First-principles data

PBEsol gives Gd₂Mn₂O₇ in C2/m (-1.2% axial strain in the [100] direction) a largest Gd–ligand distance in the first coordination shell of 2.320 Å and a mean ε_trans of 0.632 %.